r2SCAN gives the (101) surface plane of LaPd₂Al (Pnma) a specific surface energy of 1.0 J m⁻².
r2SCAN predicts that the (114) surface plane of BaMg₂Pb₂ (I4/mmm) has a specific surface energy of 0.6 J m⁻².
r2SCAN gives the (111) surface plane of Mo₃Be (Pm3̄n) a specific surface energy of 2.9 J m⁻².
r2SCAN predicts that the (100) surface of NdLuO2Se (Pnnm) has a specific surface energy of 1.0 J m⁻².
PBE predicts that the (010) surface plane of BaTh₂IrPt₂ (Cmcm) has a specific surface energy of 0.2 J m⁻².
r2SCAN gives the (110) surface plane of CuS (F4̄3m) a specific surface energy of 0.6 J m⁻².
r2SCAN predicts that the (0001) surface plane of CsAc₂Ag₅Au (P6̄m2) has a specific surface energy of 0.3 J m⁻².
vdW-DF-cx gives the (201) surface plane of MgSnI₄ (C2/m) a specific surface energy of 0.2 J m⁻².